First-principles data

- rhombohedral Cs2Sb (space group No. 166), temperature: 300: Boltzmann equation in PET-MAD, on a structure that the potential relaxed and DFT didn't ratio of coherences' conductivity κC to total lattice thermal conductivity at 300 K (Boltzmann equation, machine-learned force field) 19.00 %, 4ph share of the total scattering rate of heat-carrying phonons at 300 K (phonon BTE with an ML potential) 24.0 %, cutoff MFP giving half of the total lattice thermal conductivity at 300 K by the BTE with a machine-learned force field 8.3 nm, lattice thermal conductivity along the a axis at 300 K from the Boltzmann transport equation with a machine learning interatomic potential 0.42 W/m-K, κL along b at 300 K (BTE, MLIP) 0.42 W/m-K, c-axis κ_lat at 300 K from Boltzmann transport with a machine-learned force field 0.45 W/m-K